Relaxed structures from a DFT study of these cases:
- Si(NCO)4 adsorbed on a full inhibitor layer of (dimethylamino)trimethylsilane (bound by SiMe3(NMe2) → SiC5H14N* + ½ H2; 1.9 per nm²) on bare Ru(0001)
- the reaction Si(NCO)4 → Si(NCO)3* + NCO* at a full inhibitor layer of (dimethylamino)trimethylsilane (bound by SiMe3(NMe2) → SiC5H14N* + ½ H2; 1.9 per nm²) on bare Ru(0001)
- the reaction [C5H14NSi]* + Si(NCO)4 → NCO* + [C5H14NSi]Si(NCO)3* at a full inhibitor layer of (dimethylamino)trimethylsilane (bound by SiMe3(NMe2) → SiC5H14N* + ½ H2; 1.9 per nm²) on bare Ru(0001)
- Si(NCO)4 adsorbed on a full inhibitor layer of (dimethylamino)trimethylsilane (bound by SiMe3(NMe2) → SiC5H14N* + ½ H2; 1.9 per nm²), less one molecule per cell, on bare Ru(0001)
- the reaction Si(NCO)4 → Si(NCO)3* + NCO* at a full inhibitor layer of (dimethylamino)trimethylsilane (bound by SiMe3(NMe2) → SiC5H14N* + ½ H2; 1.9 per nm²), less one molecule per cell, on bare Ru(0001)

They can include metastable forms and reference structures, such as a clean host or a free molecule. Learned potentials proposed many of the starting structures, and made any amorphous part.

A slab (C19H42N7O4Ru100Si4), relaxed in r2SCAN+rVV10 with the first 50 atoms held:
176
Lattice="13.485 0 0 -6.7425 11.6784 0 0 0 30" pbc="T T F"
Ru 0 1.557 6
Ru 2.697 1.557 6
Ru 5.394 1.557 6
Ru 8.091 1.557 6
Ru 10.788 1.557 6
Ru -1.349 3.893 6
Ru 1.348 3.893 6
Ru 4.045 3.893 6
Ru 6.742 3.893 6
Ru 9.439 3.893 6
Ru -2.697 6.229 6
Ru 0 6.229 6
Ru 2.697 6.229 6
Ru 5.394 6.229 6
Ru 8.091 6.229 6
Ru -4.046 8.564 6
Ru -1.349 8.564 6
Ru 1.348 8.564 6
Ru 4.045 8.564 6
Ru 6.742 8.564 6
Ru -5.394 10.9 6
Ru -2.697 10.9 6
Ru 0 10.9 6
Ru 2.697 10.9 6
Ru 5.394 10.9 6
Ru 1.348 0.779 8.126
Ru 4.045 0.779 8.126
Ru 6.742 0.779 8.126
Ru 9.439 0.779 8.126
Ru 12.136 0.779 8.126
Ru 0 3.114 8.126
Ru 2.697 3.114 8.126
Ru 5.394 3.114 8.126
Ru 8.091 3.114 8.126
Ru 10.788 3.114 8.126
Ru -1.349 5.45 8.126
Ru 1.348 5.45 8.126
Ru 4.045 5.45 8.126
Ru 6.742 5.45 8.126
Ru 9.439 5.45 8.126
Ru -2.697 7.786 8.126
Ru 0 7.786 8.126
Ru 2.697 7.786 8.126
Ru 5.394 7.786 8.126
Ru 8.091 7.786 8.126
Ru -4.046 10.121 8.126
Ru -1.349 10.121 8.126
Ru 1.348 10.121 8.126
Ru 4.045 10.121 8.126
Ru 6.742 10.121 8.126
Ru 0.002 1.568 10.249
Ru 2.694 1.563 10.25
Ru 4.052 3.902 10.247
Ru 9.443 3.892 10.25
Ru 0.003 6.219 10.248
Ru 8.079 6.226 10.249
Ru 4.035 8.566 10.246
Ru 5.397 1.563 10.253
Ru 8.09 1.561 10.251
Ru 10.784 1.553 10.25
Ru -1.336 3.89 10.257
Ru 1.343 3.889 10.261
Ru 6.74 3.904 10.257
Ru -2.694 6.223 10.254
Ru 2.696 6.228 10.256
Ru 5.4 6.224 10.262
Ru -4.057 8.555 10.253
Ru -1.343 8.562 10.25
Ru 1.347 8.572 10.262
Ru 6.738 8.561 10.25
Ru -5.396 10.914 10.253
Ru -2.684 10.895 10.253
Ru 0.009 10.891 10.25
Ru 2.688 10.891 10.257
Ru 5.387 10.9 10.254
Ru 1.344 0.745 12.331
Ru 4.063 0.798 12.28
Ru 6.737 0.819 12.279
Ru 9.462 0.797 12.292
Ru 12.104 0.753 12.278
Ru 2.732 3.129 12.311
Ru 5.403 3.094 12.289
Ru 8.101 3.084 12.292
Ru 10.762 3.122 12.291
Ru 9.48 5.433 12.277
Ru -1.37 5.452 12.288
Ru 1.375 5.467 12.289
Ru 4.017 5.463 12.289
Ru -2.687 7.762 12.282
Ru 0.002 7.75 12.313
Ru 2.704 7.755 12.287
Ru 5.366 7.803 12.31
Ru 8.125 7.796 12.333
Ru -4.045 10.121 12.278
Ru -1.374 10.143 12.333
Ru 4.062 10.135 12.288
Ru 6.718 10.125 12.282
Ru -0.011 3.102 12.395
Ru 6.76 5.444 12.395
Ru 1.346 10.138 12.396
C 1.308 0.324 14.433
H 3.014 3.573 14.421
H 0.239 7.275 14.413
H 4.847 7.813 14.429
C 8.516 7.965 14.434
C -1.709 10.385 14.436
H 9.167 0.354 14.723
N -0.071 3.013 14.687
H 11.295 3.079 14.719
H 7.882 3.564 14.716
N 6.875 5.431 14.688
H -4 7.539 14.736
N 1.308 10.23 14.687
H -6.284 11.372 14.739
H -1.823 11.437 14.742
H 7.407 0.572 14.84
H 11.985 1.445 14.832
H 8.949 4.982 14.823
H -4.979 9.014 14.772
H -2.611 9.852 14.774
H -4.518 11.492 14.769
H 5.527 3.821 14.875
H 0.98 4.846 14.866
H -0.788 4.986 14.873
H 4.763 5.421 14.879
H 2.369 8.401 14.861
H 3.375 9.862 14.87
C 7.984 4.574 15.146
C -1.368 2.486 15.15
C 0.057 4.382 15.222
C 5.629 4.853 15.228
C 2.43 9.433 15.22
C 1.5 11.615 15.155
Si 1.257 1.937 15.318
H 3.699 2.227 15.345
C 2.846 2.908 15.292
Si 7.143 7.118 15.321
H -1.261 7.359 15.35
C -0.245 7.756 15.289
C 5.508 8.01 15.297
H 5.671 9.089 15.338
Si -0.288 9.617 15.318
H -1.436 2.54 16.247
H 2.89 3.574 16.162
H 7.976 4.486 16.242
H 0.317 7.382 16.153
H 4.913 7.724 16.172
H 0.049 4.385 16.324
H 5.638 4.84 16.329
H 2.437 9.436 16.321
H 1.585 11.643 16.251
O -2.551 5.628 16.847
O 4.822 11.063 16.849
O 5.785 1.953 16.896
C 0.904 1.656 17.152
C 7.565 6.951 17.154
C -0.353 10.057 17.153
H 0.115 0.922 17.317
H 8.592 6.622 17.317
H -0.58 11.11 17.324
C 10.949 0.194 17.417
C 6.82 2.092 17.414
C 10.546 4.697 17.429
H 1.816 1.252 17.602
H 7.474 7.945 17.602
H -1.17 9.48 17.599
H 0.654 2.569 17.7
H 6.892 6.288 17.706
H 0.557 9.8 17.703
N 10.324 1.006 18.035
N 7.87 2.246 17.964
N 10.167 3.757 18.067
Si 9.435 2.327 18.563
N 9.378 2.277 20.242
C 9.465 2.748 21.343
O 9.536 3.152 22.43

A slab (C19H42N7O4Ru100Si4), relaxed in r2SCAN+rVV10 with the first 50 atoms held:
176
Lattice="13.485 0 0 -6.7425 11.6784 0 0 0 30" pbc="T T F"
Ru 0 1.557 6
Ru 2.697 1.557 6
Ru 5.394 1.557 6
Ru 8.091 1.557 6
Ru 10.788 1.557 6
Ru -1.349 3.893 6
Ru 1.348 3.893 6
Ru 4.045 3.893 6
Ru 6.742 3.893 6
Ru 9.439 3.893 6
Ru -2.697 6.229 6
Ru 0 6.229 6
Ru 2.697 6.229 6
Ru 5.394 6.229 6
Ru 8.091 6.229 6
Ru -4.046 8.564 6
Ru -1.349 8.564 6
Ru 1.348 8.564 6
Ru 4.045 8.564 6
Ru 6.742 8.564 6
Ru -5.394 10.9 6
Ru -2.697 10.9 6
Ru 0 10.9 6
Ru 2.697 10.9 6
Ru 5.394 10.9 6
Ru 1.348 0.779 8.126
Ru 4.045 0.779 8.126
Ru 6.742 0.779 8.126
Ru 9.439 0.779 8.126
Ru 12.136 0.779 8.126
Ru 0 3.114 8.126
Ru 2.697 3.114 8.126
Ru 5.394 3.114 8.126
Ru 8.091 3.114 8.126
Ru 10.788 3.114 8.126
Ru -1.349 5.45 8.126
Ru 1.348 5.45 8.126
Ru 4.045 5.45 8.126
Ru 6.742 5.45 8.126
Ru 9.439 5.45 8.126
Ru -2.697 7.786 8.126
Ru 0 7.786 8.126
Ru 2.697 7.786 8.126
Ru 5.394 7.786 8.126
Ru 8.091 7.786 8.126
Ru -4.046 10.121 8.126
Ru -1.349 10.121 8.126
Ru 1.348 10.121 8.126
Ru 4.045 10.121 8.126
Ru 6.742 10.121 8.126
Ru 2.694 1.566 10.239
Ru 5.399 1.57 10.247
Ru -2.686 6.219 10.246
Ru -1.338 8.561 10.24
Ru 4.044 8.567 10.25
Ru 6.734 8.558 10.241
Ru 5.383 10.895 10.246
Ru 0.008 1.567 10.25
Ru 8.095 1.558 10.251
Ru 10.783 1.56 10.252
Ru -1.338 3.888 10.254
Ru 1.348 3.885 10.261
Ru 4.047 3.892 10.25
Ru 6.742 3.903 10.256
Ru 9.44 3.888 10.25
Ru -0.001 6.227 10.25
Ru 2.698 6.226 10.258
Ru 5.402 6.232 10.26
Ru 8.079 6.23 10.251
Ru -4.058 8.572 10.254
Ru 1.342 8.568 10.26
Ru -5.381 10.907 10.253
Ru -2.698 10.884 10.253
Ru 0.006 10.888 10.251
Ru 2.689 10.894 10.254
Ru 12.129 0.748 12.297
Ru 1.307 0.757 12.339
Ru 4.036 0.772 12.299
Ru 6.723 0.8 12.298
Ru 9.449 0.805 12.293
Ru 2.722 3.12 12.294
Ru 5.364 3.131 12.288
Ru 8.111 3.092 12.294
Ru 10.761 3.108 12.293
Ru 4.027 5.443 12.295
Ru -1.316 5.464 12.288
Ru 1.357 5.472 12.294
Ru 9.472 5.456 12.295
Ru -2.694 7.798 12.301
Ru -0.005 7.76 12.294
Ru 2.715 7.767 12.292
Ru 5.373 7.806 12.294
Ru 8.138 7.757 12.34
Ru -4.045 10.121 12.304
Ru 4.048 10.088 12.288
Ru 6.757 10.111 12.302
Ru -1.347 10.17 12.34
Ru 0.007 3.148 12.409
Ru 6.709 5.444 12.408
Ru 1.378 10.092 12.406
C 0.046 0.237 14.033
C 9.221 6.915 14.035
C -1.161 11.524 14.039
H 12.394 0.469 14.154
H 6.349 0.716 14.158
H 9.589 5.815 14.155
H 4.661 0.299 14.469
H -3.412 7.484 14.468
H 6.855 10.894 14.468
N 6.729 5.473 14.741
N 1.338 10.093 14.74
N 0.021 3.116 14.754
H 6.494 3.379 14.825
H -1.691 4.344 14.841
H 3.266 10.941 14.83
H 8.693 0.45 14.867
H 11.44 2.611 14.876
H 8.182 3.917 14.863
H 1.903 4.085 14.95
H 4.712 4.891 14.937
H 0.499 5.16 14.942
H 1.229 7.977 14.919
H 3.06 2.01 14.98
H 4.964 6.642 14.953
H -1.147 8.037 14.963
H 2.862 8.653 14.978
H 6.183 8.652 15.003
C -1.353 3.379 15.236
C 7.172 4.144 15.222
C 2.262 11.141 15.223
Si 0.624 1.487 15.286
C 0.876 4.194 15.3
C 5.373 5.69 15.295
Si 7.856 6.79 15.297
C 1.824 8.811 15.295
Si -0.37 10.401 15.295
C 2.432 1.535 15.737
C 6.937 8.354 15.737
C -1.241 8.81 15.73
H 2.77 0.497 15.837
H -2.308 9.04 15.831
H 7.677 9.161 15.79
H -1.39 3.417 16.334
H 7.162 4.092 16.318
H 2.309 11.144 16.32
H 0.857 4.195 16.401
H 5.388 5.671 16.394
H 1.785 8.82 16.396
H 12.159 0.874 16.734
H 2.578 2.033 16.7
H 6.474 8.25 16.722
H -0.886 8.419 16.688
H 6.88 0.684 16.788
H 9.285 5.359 16.796
C -0.259 1.045 16.896
O 9.389 2.439 16.931
C 8.641 6.233 16.916
C -0.27 11.357 16.918
H 0.173 0.107 17.262
H 9.261 7.054 17.291
H -1.284 11.465 17.315
H -0.135 1.798 17.679
H 7.898 6.007 17.687
O 4.003 7.7 17.698
H 0.322 10.839 17.68
C 9.66 1.662 17.755
C 4.045 8.828 17.979
N 4.11 10.008 18.21
N 9.909 0.893 18.641
Si 3.844 11.213 19.368
C 13.22 0.142 20.108
N 5.291 11.631 20.125
O 0.88 0.338 20.162
N 2.773 10.625 20.529
C 2.115 10.754 21.527
O 1.46 10.816 22.485

A slab (C15H42N3Ru100Si3), relaxed in r2SCAN+rVV10 with the first 50 atoms held:
163
Lattice="13.485 0 0 -6.7425 11.6784 0 0 0 25" pbc="T T F"
Ru 0 1.557 6
Ru 2.697 1.557 6
Ru 5.394 1.557 6
Ru 8.091 1.557 6
Ru 10.788 1.557 6
Ru -1.349 3.893 6
Ru 1.348 3.893 6
Ru 4.045 3.893 6
Ru 6.742 3.893 6
Ru 9.439 3.893 6
Ru -2.697 6.229 6
Ru 0 6.229 6
Ru 2.697 6.229 6
Ru 5.394 6.229 6
Ru 8.091 6.229 6
Ru -4.046 8.564 6
Ru -1.349 8.564 6
Ru 1.348 8.564 6
Ru 4.045 8.564 6
Ru 6.742 8.564 6
Ru -5.394 10.9 6
Ru -2.697 10.9 6
Ru 0 10.9 6
Ru 2.697 10.9 6
Ru 5.394 10.9 6
Ru 1.348 0.779 8.126
Ru 4.045 0.779 8.126
Ru 6.742 0.779 8.126
Ru 9.439 0.779 8.126
Ru 12.136 0.779 8.126
Ru 0 3.114 8.126
Ru 2.697 3.114 8.126
Ru 5.394 3.114 8.126
Ru 8.091 3.114 8.126
Ru 10.788 3.114 8.126
Ru -1.349 5.45 8.126
Ru 1.348 5.45 8.126
Ru 4.045 5.45 8.126
Ru 6.742 5.45 8.126
Ru 9.439 5.45 8.126
Ru -2.697 7.786 8.126
Ru 0 7.786 8.126
Ru 2.697 7.786 8.126
Ru 5.394 7.786 8.126
Ru 8.091 7.786 8.126
Ru -4.046 10.121 8.126
Ru -1.349 10.121 8.126
Ru 1.348 10.121 8.126
Ru 4.045 10.121 8.126
Ru 6.742 10.121 8.126
Ru 2.694 1.566 10.239
Ru 5.398 1.569 10.245
Ru 8.095 1.559 10.25
Ru 4.046 3.892 10.25
Ru 9.44 3.888 10.249
Ru -2.687 6.22 10.246
Ru -0.001 6.228 10.25
Ru -1.339 8.561 10.24
Ru 4.045 8.567 10.249
Ru 6.734 8.559 10.24
Ru 5.384 10.895 10.245
Ru 0.008 1.568 10.251
Ru 10.783 1.56 10.252
Ru -1.338 3.887 10.254
Ru 1.348 3.885 10.261
Ru 6.742 3.904 10.256
Ru 2.697 6.226 10.257
Ru 5.402 6.232 10.261
Ru 8.078 6.23 10.251
Ru -4.058 8.571 10.253
Ru 1.342 8.569 10.261
Ru -5.382 10.908 10.252
Ru -2.696 10.885 10.252
Ru 0.006 10.887 10.252
Ru 2.688 10.895 10.255
Ru 12.129 0.749 12.296
Ru 1.307 0.757 12.338
Ru 4.037 0.77 12.299
Ru 6.723 0.8 12.297
Ru 9.448 0.806 12.293
Ru 2.721 3.119 12.295
Ru 5.362 3.13 12.287
Ru 8.111 3.092 12.293
Ru 10.761 3.108 12.292
Ru 4.026 5.442 12.294
Ru -1.316 5.465 12.287
Ru 1.356 5.472 12.294
Ru 9.471 5.455 12.295
Ru -2.696 7.797 12.3
Ru -0.005 7.761 12.294
Ru 2.715 7.767 12.292
Ru 5.374 7.805 12.294
Ru 8.136 7.758 12.339
Ru -4.045 10.12 12.3
Ru 4.049 10.088 12.287
Ru 6.757 10.113 12.301
Ru -1.347 10.169 12.339
Ru 0.007 3.148 12.41
Ru 6.708 5.443 12.41
Ru 1.379 10.092 12.411
C 0.045 0.239 14.034
C 9.218 6.916 14.035
C -1.158 11.522 14.037
H 12.392 0.47 14.154
H 6.352 0.714 14.157
H 9.587 5.816 14.154
H 4.666 0.296 14.47
H -3.415 7.485 14.468
H 6.853 10.895 14.468
N 6.728 5.47 14.748
N 1.345 10.097 14.748
N 0.016 3.114 14.753
H 6.491 3.377 14.833
H -1.692 4.347 14.839
H 3.272 10.946 14.837
H 8.7 0.454 14.874
H 11.435 2.614 14.873
H 8.177 3.915 14.866
H 4.71 4.888 14.938
H 0.498 5.158 14.942
H 1.235 7.982 14.929
H 3.053 2.01 14.97
H 1.899 4.08 14.95
H 4.964 6.638 14.95
H -1.143 8.032 14.958
H 6.181 8.65 14.987
H 2.869 8.656 14.964
C -1.358 3.381 15.235
C 7.169 4.141 15.229
C 2.27 11.145 15.233
Si 0.615 1.485 15.298
C 0.872 4.191 15.299
C 5.37 5.687 15.296
Si 7.852 6.793 15.296
C 1.837 8.813 15.298
Si -0.366 10.399 15.295
C 2.428 1.536 15.732
C 6.924 8.351 15.731
C -1.236 8.806 15.724
H 2.768 0.499 15.833
H -2.303 9.037 15.825
H 7.662 9.158 15.793
H -1.394 3.416 16.332
H 7.157 4.092 16.326
H 2.318 11.156 16.33
H 0.851 4.191 16.4
H 5.382 5.665 16.397
H 1.819 8.825 16.399
H 2.582 2.037 16.693
H 6.445 8.254 16.71
H -0.881 8.416 16.682
H 6.868 0.679 16.795
H 12.158 0.895 16.777
H 9.29 5.372 16.795
C -0.255 1.057 16.912
C 8.64 6.241 16.914
C -0.284 11.352 16.917
H 0.171 0.121 17.287
H 9.259 7.063 17.29
H -1.302 11.458 17.305
H -0.12 1.811 17.693
H 7.902 6.012 17.688
H 0.303 10.837 17.683

A slab (C19H42N7O4Ru100Si4), relaxed in r2SCAN+rVV10 with the first 50 atoms held:
176
Lattice="13.485 0 0 -6.7425 11.6784 0 0 0 30" pbc="T T F"
Ru 0 1.557 6
Ru 2.697 1.557 6
Ru 5.394 1.557 6
Ru 8.091 1.557 6
Ru 10.788 1.557 6
Ru -1.349 3.893 6
Ru 1.348 3.893 6
Ru 4.045 3.893 6
Ru 6.742 3.893 6
Ru 9.439 3.893 6
Ru -2.697 6.229 6
Ru 0 6.229 6
Ru 2.697 6.229 6
Ru 5.394 6.229 6
Ru 8.091 6.229 6
Ru -4.046 8.564 6
Ru -1.349 8.564 6
Ru 1.348 8.564 6
Ru 4.045 8.564 6
Ru 6.742 8.564 6
Ru -5.394 10.9 6
Ru -2.697 10.9 6
Ru 0 10.9 6
Ru 2.697 10.9 6
Ru 5.394 10.9 6
Ru 1.348 0.779 8.126
Ru 4.045 0.779 8.126
Ru 6.742 0.779 8.126
Ru 9.439 0.779 8.126
Ru 12.136 0.779 8.126
Ru 0 3.114 8.126
Ru 2.697 3.114 8.126
Ru 5.394 3.114 8.126
Ru 8.091 3.114 8.126
Ru 10.788 3.114 8.126
Ru -1.349 5.45 8.126
Ru 1.348 5.45 8.126
Ru 4.045 5.45 8.126
Ru 6.742 5.45 8.126
Ru 9.439 5.45 8.126
Ru -2.697 7.786 8.126
Ru 0 7.786 8.126
Ru 2.697 7.786 8.126
Ru 5.394 7.786 8.126
Ru 8.091 7.786 8.126
Ru -4.046 10.121 8.126
Ru -1.349 10.121 8.126
Ru 1.348 10.121 8.126
Ru 4.045 10.121 8.126
Ru 6.742 10.121 8.126
Ru 5.393 1.565 10.249
Ru 4.041 3.901 10.233
Ru 9.446 3.893 10.239
Ru -2.697 6.228 10.25
Ru 2.7 6.234 10.25
Ru 8.082 6.231 10.25
Ru -4.062 8.563 10.247
Ru -1.343 8.558 10.234
Ru 4.035 8.56 10.233
Ru 6.737 8.562 10.246
Ru 0.006 10.891 10.242
Ru 0.003 1.572 10.269
Ru 2.698 1.58 10.267
Ru 8.093 1.56 10.255
Ru 10.8 1.563 10.256
Ru -1.342 3.885 10.252
Ru 1.344 3.895 10.259
Ru 6.743 3.9 10.254
Ru 0.003 6.226 10.255
Ru 5.404 6.212 10.262
Ru 1.346 8.568 10.251
Ru -5.399 10.902 10.254
Ru -2.685 10.891 10.258
Ru 2.689 10.879 10.267
Ru 5.402 10.899 10.253
Ru 1.377 0.768 12.286
Ru 4.031 0.75 12.304
Ru 6.747 0.821 12.265
Ru 9.426 0.812 12.275
Ru 5.409 3.112 12.279
Ru 8.109 3.092 12.279
Ru 10.775 3.127 12.288
Ru 9.481 5.44 12.269
Ru -1.371 5.471 12.285
Ru 1.376 5.485 12.301
Ru 4.031 5.456 12.268
Ru -2.689 7.772 12.274
Ru -0.013 7.777 12.289
Ru 2.698 7.81 12.277
Ru 5.374 7.756 12.306
Ru 8.117 7.803 12.35
Ru -4.056 10.138 12.294
Ru -1.385 10.143 12.317
Ru 4.001 10.143 12.325
Ru 12.092 0.769 12.367
Ru -0.012 3.145 12.399
Ru 2.721 3.104 12.353
Ru 6.781 5.411 12.385
Ru 1.287 10.123 12.412
Ru 6.732 10.126 12.377
N 4.574 11.216 13.993
C 5.804 10.754 14.067
H 4.806 7.12 14.175
C -1.993 10.731 14.277
C 2.83 2.627 14.441
H 1.512 6.129 14.381
H 4.693 0.131 14.529
C 8.378 7.886 14.477
H 8.257 3.515 14.61
H 9.122 0.292 14.723
H 7.396 0.733 14.742
H 2.537 1.59 14.679
N -0.003 3.364 14.702
H 9.121 5.066 14.725
N 7 5.232 14.665
H -0.817 5.327 14.68
H -0.333 7.535 14.7
H -2.928 10.272 14.65
N 1.051 10.317 14.716
H 3.841 2.745 14.847
H 5.924 3.434 14.805
H -4.123 7.51 14.792
H 8.302 8.929 14.817
H 12.131 1.766 14.884
H -1.999 4.017 14.899
H 4.922 4.891 14.906
H 0.345 1.311 15.041
H 1.878 8.39 15.042
C 8.139 0.019 15.121
C 8.229 4.521 15.061
C 5.305 7.533 15.091
H 5.223 8.614 15.073
H 3.029 9.734 15.129
C -0.992 4.357 15.161
C 5.873 4.455 15.211
C -0.39 2.076 15.293
Si 1.661 3.736 15.324
C 1.897 5.584 15.265
H 2.955 5.842 15.336
Si 7.053 6.928 15.313
Si -0.644 9.959 15.312
C 2.018 9.414 15.386
O 6.366 10.664 15.357
H -1.867 7.832 15.498
C -0.809 8.11 15.504
H 4.655 7.155 15.887
H 8.279 4.391 16.149
H 1.387 6.026 16.129
H 8.177 0.107 16.215
H 5.92 4.391 16.307
H -0.946 4.495 16.253
H -0.459 2.167 16.384
H -0.373 7.788 16.455
H 1.897 9.45 16.479
O 9.971 2.226 16.656
C 10.633 1.287 16.859
Si 5.791 10.883 16.867
H 5.89 0.066 17.074
N 11.285 0.317 17.119
C -0.755 10.657 17.054
C 1.694 3.381 17.175
C 7.406 6.801 17.159
H 1.711 2.319 17.416
H 8.4 6.394 17.358
O -3.979 11.458 17.421
H -1.66 10.25 17.512
H 2.618 3.815 17.572
H 7.383 7.808 17.584
N 5.236 9.447 17.569
C -5.135 11.394 17.554
H 0.868 3.845 17.722
H 6.675 6.202 17.71
H 0.09 10.372 17.687
N -6.323 11.363 17.761
C 4.398 8.659 17.899
O 3.628 7.847 18.232

A slab (C19H42N7O4Ru100Si4), relaxed in r2SCAN+rVV10 with the first 50 atoms held:
176
Lattice="13.485 0 0 -6.7425 11.6784 0 0 0 30" pbc="T T F"
Ru 0 1.557 6
Ru 2.697 1.557 6
Ru 5.394 1.557 6
Ru 8.091 1.557 6
Ru 10.788 1.557 6
Ru -1.349 3.893 6
Ru 1.348 3.893 6
Ru 4.045 3.893 6
Ru 6.742 3.893 6
Ru 9.439 3.893 6
Ru -2.697 6.229 6
Ru 0 6.229 6
Ru 2.697 6.229 6
Ru 5.394 6.229 6
Ru 8.091 6.229 6
Ru -4.046 8.564 6
Ru -1.349 8.564 6
Ru 1.348 8.564 6
Ru 4.045 8.564 6
Ru 6.742 8.564 6
Ru -5.394 10.9 6
Ru -2.697 10.9 6
Ru 0 10.9 6
Ru 2.697 10.9 6
Ru 5.394 10.9 6
Ru 1.348 0.779 8.126
Ru 4.045 0.779 8.126
Ru 6.742 0.779 8.126
Ru 9.439 0.779 8.126
Ru 12.136 0.779 8.126
Ru 0 3.114 8.126
Ru 2.697 3.114 8.126
Ru 5.394 3.114 8.126
Ru 8.091 3.114 8.126
Ru 10.788 3.114 8.126
Ru -1.349 5.45 8.126
Ru 1.348 5.45 8.126
Ru 4.045 5.45 8.126
Ru 6.742 5.45 8.126
Ru 9.439 5.45 8.126
Ru -2.697 7.786 8.126
Ru 0 7.786 8.126
Ru 2.697 7.786 8.126
Ru 5.394 7.786 8.126
Ru 8.091 7.786 8.126
Ru -4.046 10.121 8.126
Ru -1.349 10.121 8.126
Ru 1.348 10.121 8.126
Ru 4.045 10.121 8.126
Ru 6.742 10.121 8.126
Ru 5.392 1.573 10.248
Ru -1.347 3.89 10.244
Ru 4.043 3.899 10.233
Ru 6.741 3.894 10.246
Ru 0.003 6.23 10.243
Ru 2.701 6.234 10.246
Ru 8.084 6.23 10.25
Ru -4.058 8.563 10.249
Ru -1.347 8.56 10.224
Ru 4.038 8.568 10.233
Ru 6.739 8.56 10.243
Ru -5.394 10.909 10.249
Ru 0.007 10.886 10.249
Ru 5.399 10.904 10.247
Ru -0.004 1.571 10.284
Ru 2.69 1.581 10.254
Ru 8.096 1.556 10.256
Ru 10.798 1.557 10.255
Ru 1.346 3.897 10.252
Ru 9.442 3.893 10.251
Ru -2.702 6.234 10.252
Ru 5.405 6.211 10.259
Ru 1.343 8.574 10.259
Ru -2.697 10.89 10.256
Ru 2.688 10.886 10.273
Ru 1.408 0.809 12.333
Ru 4.049 0.755 12.285
Ru 6.721 0.791 12.299
Ru 9.426 0.818 12.286
Ru 5.389 3.132 12.28
Ru 8.103 3.087 12.279
Ru 10.763 3.114 12.288
Ru 4.013 5.427 12.27
Ru 9.469 5.441 12.269
Ru -1.377 5.489 12.286
Ru 1.389 5.496 12.274
Ru -2.681 7.816 12.281
Ru -0.007 7.771 12.277
Ru 2.684 7.794 12.277
Ru 5.378 7.757 12.305
Ru 8.119 7.796 12.35
Ru -4.057 10.104 12.286
Ru 4.024 10.144 12.335
Ru 6.775 10.127 12.341
Ru -1.362 10.161 12.324
Ru 12.096 0.749 12.37
Ru 2.678 3.102 12.372
Ru -0.042 3.197 12.373
Ru 6.785 5.396 12.384
Ru 1.337 10.095 12.426
H 4.904 6.929 14.019
N 4.687 11.132 14.019
C -1.264 11.477 14.036
C 5.966 10.837 14.054
H 6.264 0.622 14.202
C 2.276 2.081 14.237
H 1.569 1.188 14.311
H 4.554 0.239 14.463
H -1.599 5.196 14.481
C 8.378 7.847 14.485
H 8.307 3.502 14.647
H 3.201 1.721 14.705
H 11.308 2.913 14.712
N -0.186 3.624 14.669
H 9.148 5.066 14.722
N 7.025 5.197 14.672
H 0.105 5.734 14.661
H 5.948 3.389 14.794
H -4.131 7.452 14.797
H -1.218 7.882 14.753
H 5.229 8.565 14.771
H 8.33 8.893 14.822
N 1.17 10.112 14.784
H 4.955 4.845 14.933
H 2.528 5.521 14.864
C 5.309 7.49 14.919
H 1.278 7.999 14.929
H 8.228 0.528 15.033
C -0.627 4.993 14.983
H 2.83 8.843 15.038
H 2.955 11.221 15.042
H -0.947 1.691 15.059
C 8.267 4.516 15.077
C -1.215 2.732 15.219
C 5.908 4.405 15.217
Si 7.03 6.902 15.295
C 1.777 8.882 15.332
Si -0.568 10.263 15.277
O 6.593 10.922 15.321
Si 1.454 3.286 15.374
C 1.916 11.258 15.364
C -1.371 8.604 15.56
C 2.331 4.894 15.74
H 4.563 7.197 15.663
H -2.449 8.767 15.652
H -0.815 5.115 16.061
H 8.325 4.414 16.17
H 3.29 4.648 16.206
H -1.348 2.93 16.289
H 5.972 4.323 16.312
H 1.715 8.865 16.431
H 1.766 5.474 16.475
H -1.019 8.18 16.507
H 1.875 11.22 16.46
Si 5.922 10.856 16.806
H 6.428 0.454 16.944
C -0.654 11.095 16.96
H 0.741 1.56 17.064
C 1.231 2.532 17.079
N 4.909 9.53 17.067
C 7.256 6.816 17.163
N 11.776 0.521 17.33
C 10.764 1.164 17.304
O 9.817 1.845 17.32
H -1.698 11.082 17.286
H 8.247 6.449 17.442
H 2.223 2.39 17.52
H 7.168 7.825 17.574
H 6.507 6.199 17.667
C 4.301 8.689 17.66
H -0.078 10.561 17.722
H 0.669 3.181 17.756
O -3.943 10.069 17.788
C -5.065 10.383 17.777
N 7.265 10.719 17.846
O 3.69 7.842 18.181
